Calculated properties

Formula & Space group & System & Theory & Result \\
\hline
thulium & - & (001)-oriented film, thickness ~8 Å, Zr replacing the outermost Tm atoms & DFT-PBEsol & mean distance to the closest neighbouring atom 3.071 angstrom; thickness excluding van der Waals radii 3.549 angstrom; substituent–host NN distance in the slab 3.071 angstrom \\
Al$_5$As$_2$Sb$_3$ & R3m & (11$\bar{2}$0) surface plane, 6.3 Å thick film & hybrid DFT (HSE06) & mean distance to the closest neighbouring atom 2.547 angstrom; film thickness (nucleus to nucleus) 4.931 angstrom; minimum nearest-neighbour distance 2.420 angstrom \\
Ga$_3$CoHf$_3$ & C2/m & (001) surface plane, 12.4 Å thick film & DFT (r2SCAN) & mean distance to the closest neighbouring atom 2.551 angstrom; film thickness (nucleus to nucleus) 10.87 angstrom; minimum nearest-neighbour distance 2.342 angstrom \\
PdPtBa$_2$ & P2$_1$/m & (100) surface plane, 5.7 Å thick film & DFT (r2SCAN) & mean distance to the closest neighbouring atom 2.865 angstrom; film thickness (nucleus to nucleus) 4.221 angstrom; minimum nearest-neighbour distance 2.756 angstrom \\
Co$_3$La$_3$Sb & P6$_3$/m & (0001) surface plane, 4.2 Å thick film & DFT-PBEsol & mean distance to the closest neighbouring atom 2.261 angstrom; film thickness (nucleus to nucleus) 2.346 angstrom; minimum nearest-neighbour distance 2.084 angstrom \\
LaSrGe$_4$ & I$\bar{4}$m2 & (100) surface plane, 6.7 Å thick film & DFT-PBEsol & mean distance to the closest neighbouring atom 2.701 angstrom; film thickness (nucleus to nucleus) 5.112 angstrom; minimum nearest-neighbour distance 2.451 angstrom \\
CdMgSSe & Cm & (010) surface plane, 10.4 Å thick film & hybrid DFT (HSE06) & mean distance to the closest neighbouring atom 2.476 angstrom; film thickness (nucleus to nucleus) 8.936 angstrom; minimum nearest-neighbour distance 2.358 angstrom \\
NiMoP & Pnma & (110) surface plane, 9.2 Å thick film & DFT (r2SCAN) & mean distance to the closest neighbouring atom 2.271 angstrom; film thickness (nucleus to nucleus) 8.060 angstrom; minimum nearest-neighbour distance 2.135 angstrom \\
Y3ScIr4 & P4/mmm & (110) surface, 6.9 Å film & DFT (r2SCAN) & mean distance to the closest neighbouring atom 2.824 angstrom; film thickness (nucleus to nucleus) 5.055 angstrom; minimum nearest-neighbour distance 2.659 angstrom \\
Pt2AuSn4 & - & (0001) film, about 9 Å thick (on the ordered crystal's own axes), with Si for the outermost Sn & DFT-PBEsol & mean distance to the closest neighbouring atom 2.658 angstrom; thickness excluding van der Waals radii 6.407 angstrom; substituent–host NN distance in the slab 2.575 angstrom \\
Mg$_4$Ca$_5$Sr & P4/mmm & (110) surface plane, 11.1 Å thick film & DFT (r2SCAN) & mean distance to the closest neighbouring atom 3.416 angstrom; film thickness (nucleus to nucleus) 8.966 angstrom; minimum nearest-neighbour distance 3.323 angstrom \\
ilmenite-type sodium manganese trichloride & - & (0001) surface plane, 12.3 Å thick film & hybrid DFT (HSE06) & mean distance to the closest neighbouring atom 2.575 angstrom; film thickness (nucleus to nucleus) 9.287 angstrom; minimum nearest-neighbour distance 2.453 angstrom \\
tin monoxide & Pca2$_1$ & 2D sheet, number of layers: 1 & r2SCAN+rVV10 & mean distance to the closest neighbouring atom 2.106 angstrom; thickness excluding van der Waals radii 2.575 angstrom; a-axis lattice constant 5.053 angstrom; b 5.432 angstrom \\
CrTiHf$_2$C$_4$ & C2/m & (010) surface plane, 7.8 Å thick film & DFT-PBEsol & mean distance to the closest neighbouring atom 2.025 angstrom; film thickness (nucleus to nucleus) 6.259 angstrom; minimum nearest-neighbour distance 1.876 angstrom \\
ScZnSn & Pnma & (010) surface, 8.6 Å film & DFT (r2SCAN) & mean distance to the closest neighbouring atom 2.786 angstrom; film thickness (nucleus to nucleus) 7.119 angstrom; minimum nearest-neighbour distance 2.613 angstrom \\
Ba$_2$HgAsBi & Cmc2$_1$ & (100) surface plane, 4.8 Å thick film & DFT-PBEsol & mean distance to the closest neighbouring atom 2.835 angstrom; film thickness (nucleus to nucleus) 5.578 angstrom; minimum nearest-neighbour distance 2.609 angstrom \\
Ga$_4$Ag$_5$ & I4/mmm & (100) surface plane, 9.9 Å thick film & DFT (r2SCAN) & mean distance to the closest neighbouring atom 2.757 angstrom; film thickness (nucleus to nucleus) 8.343 angstrom; minimum nearest-neighbour distance 2.735 angstrom \\
Al$_2$In$_3$P$_3$Sb$_2$ & R3m & (11$\bar{2}$0) surface plane, 8.4 Å thick film & DFT (r2SCAN) & mean distance to the closest neighbouring atom 2.519 angstrom; film thickness (nucleus to nucleus) 7.821 angstrom; minimum nearest-neighbour distance 2.316 angstrom \\
AgPd$_4$ & R$\bar{3}$m & (10$\bar{1}$1) surface plane, 7.1 Å thick film & DFT (r2SCAN) & mean distance to the closest neighbouring atom 2.706 angstrom; film thickness (nucleus to nucleus) 6.389 angstrom; minimum nearest-neighbour distance 2.673 angstrom \\
Ni$_3$Co$_3$Fe & R3m & (11$\bar{2}$0) surface plane, 4.9 Å thick film & DFT-PBEsol & mean distance to the closest neighbouring atom 2.356 angstrom; film thickness (nucleus to nucleus) 3.720 angstrom; minimum nearest-neighbour distance 2.341 angstrom \\
GdHg & Pm-3m & (110) surface, 15.7 Å film & DFT-PBEsol & mean distance to the closest neighbouring atom 3.162 angstrom; film thickness (nucleus to nucleus) 13.07 angstrom; minimum nearest-neighbour distance 3.142 angstrom \\
TlCsF$_2$ & C2/m & (001) surface plane, 16.2 Å thick film & hybrid DFT (HSE06) & mean distance to the closest neighbouring atom 2.554 angstrom; film thickness (nucleus to nucleus) 14.98 angstrom; minimum nearest-neighbour distance 2.367 angstrom \\
Mn2B & I4/mcm & (100) surface, 5.0 Å film & DFT-PBEsol & mean distance to the closest neighbouring atom 2.088 angstrom; film thickness (nucleus to nucleus) 4.116 angstrom; minimum nearest-neighbour distance 2.035 angstrom \\
Ta5Ga3 & I4/mcm & (100) surface, 10.2 Å film & DFT (r2SCAN) & mean distance to the closest neighbouring atom 2.636 angstrom; film thickness (nucleus to nucleus) 9.056 angstrom; minimum nearest-neighbour distance 2.549 angstrom \\
AlPtCoIr & P4mm & (110) surface plane, 7.8 Å thick film & DFT (r2SCAN) & mean distance to the closest neighbouring atom 2.535 angstrom; film thickness (nucleus to nucleus) 6.320 angstrom; minimum nearest-neighbour distance 2.481 angstrom \\
Ni2Cu7 & P-31m & (10-10) surface, 3.7 Å film & DFT (r2SCAN) & mean distance to the closest neighbouring atom 2.389 angstrom; film thickness (nucleus to nucleus) 2.413 angstrom; minimum nearest-neighbour distance 2.242 angstrom \\
AlHf$_4$P & P4/mcc & (101) surface plane, 6.1 Å thick film & DFT (r2SCAN) & mean distance to the closest neighbouring atom 2.656 angstrom; film thickness (nucleus to nucleus) 4.634 angstrom; minimum nearest-neighbour distance 2.565 angstrom \\
AlPd$_4$ & P2$_1$3 & (001) surface plane, 9.9 Å thick film & DFT (r2SCAN) & mean distance to the closest neighbouring atom 2.552 angstrom; film thickness (nucleus to nucleus) 9.027 angstrom; minimum nearest-neighbour distance 2.456 angstrom \\
Ta2CN & P-6m2 & (11-20) surface, 4.5 Å film & DFT (r2SCAN) & mean distance to the closest neighbouring atom 2.100 angstrom; film thickness (nucleus to nucleus) 2.767 angstrom; minimum nearest-neighbour distance 2.039 angstrom \\
NiVGe & Pnma & (001) surface plane, 7.0 Å thick film & DFT (r2SCAN) & mean distance to the closest neighbouring atom 2.386 angstrom; film thickness (nucleus to nucleus) 6.000 angstrom; minimum nearest-neighbour distance 2.295 angstrom \\
AgGaOS & P21/c & (001) surface, 8.7 Å film & DFT-PBEsol & mean distance to the closest neighbouring atom 2.047 angstrom; film thickness (nucleus to nucleus) 8.201 angstrom; minimum nearest-neighbour distance 1.744 angstrom \\
RuTaSi & P2$_1$/m & (010) surface plane, 5.6 Å thick film & DFT (r2SCAN) & mean distance to the closest neighbouring atom 2.443 angstrom; film thickness (nucleus to nucleus) 4.500 angstrom; minimum nearest-neighbour distance 2.296 angstrom \\